KNa4CuO2Se in P4/mmm / DFT (PBEsol) (remark: doubtful: two programs disagree under PBEsol) / birefringence Δn (n_e − n_o) 0.036
magnesium cadmium sulfide MgCd2S3 in P-3m1, (0001) in-plane biaxial strain of +1.5% / DFT (r2SCAN) (remark: doubtful: two programs disagree under PBEsol) / birefringence Δn (n_e − n_o) -0.025
magnesium scandium aluminum oxide Mg2Sc3AlO8 in R-3m / DFT (PBEsol) / birefringence Δn (n_e − n_o) -0.064
cesium sodium iridium chloride Cs2NaIrCl6 in Fm-3m / DFT-LDA / birefringence Δn (n_e − n_o) 0.000